When tetragonal NbPd₉Ga₂ (P4/mmm, no. 123) is calculated with DFT (r2SCAN), the Nb-4d N(EF) per eV per Nb atom is 0.49, the Pd-4d N(EF) per eV per Pd atom is 0.34, the Ga-4s N(EF) per eV per Ga atom is 0.059 and the Ga-4p N(EF) per eV per Ga atom is 0.11. We ran DFT (r2SCAN) on orthorhombic FeCo₂Pt₃ (Cmmm, no. 65) and found that its Fe-3d N(EF) per eV per Fe atom is 0.60, its Co-3d N(EF) per eV per Co atom is 0.71 and its Pt-5d N(EF) per eV per Pt atom is 0.23. When rhombohedral Ta₅Nb₂Co₆ (R3̄m, no. 166) is calculated with DFT (r2SCAN), the Ta-5d N(EF) per eV per Ta atom is 0.90, the Nb-4d N(EF) per eV per Nb atom is 0.76 and the Co-3d N(EF) per eV per Co atom is 0.90. When tetragonal La₂Ru₄Ge₃P (P4mm, no. 99) is calculated with DFT (r2SCAN), the La-5d N(EF) per eV per La atom is 0.50, the La-4f N(EF) per eV per La atom is 0.068, the Ru-4d N(EF) per eV per Ru atom is 0.42, the Ge-4s N(EF) per eV per Ge atom is 0.027, the Ge-4p N(EF) per eV per Ge atom is 0.18 and the P-3p N(EF) per eV per P atom is 0.14. We ran DFT (r2SCAN) on tetragonal TaVSi (P4/nmm, no. 129) and found that its Ta-5d N(EF) per eV per Ta atom is 0.64, its V-3d N(EF) per eV per V atom is 0.71 and its Si-3p N(EF) per eV per Si atom is 0.069. When Mn6Si5 (Ibam) is calculated with DFT (r2SCAN), the Mn-3d N(EF) per eV per Mn atom is 0.43 and the Si-3p N(EF) per eV per Si atom is 0.097. When rhombohedral Fe₃V(PO₄)₆ (R3, no. 146) is calculated with r²SCAN+U, the Fe-3d N(EF) per eV per Fe atom is 0.092, the V-3d N(EF) per eV per V atom is 0.041, the P-3p N(EF) per eV per P atom is 0.005 and the O-2p N(EF) per eV per O atom is 0.37. When cubic VOs (Pm3̄m, no. 221) is calculated with DFT (r2SCAN), the V-3d N(EF) per eV per V atom is 1.03 and the Os-5d N(EF) per eV per Os atom is 0.44.